Calculated properties

In3GaAsSb3 (space group Pm) / MACE-MPA-0 (machine-learned potential) (remark: without LO-TO splitting) / top zone-centre optical mode 203 cm-1
L12 Au3Cu, uniaxially strained by -4.5% along [111], zero transverse strain / r2SCAN meta-GGA (remark: without LO-TO splitting) / top zone-centre optical mode 185 cm-1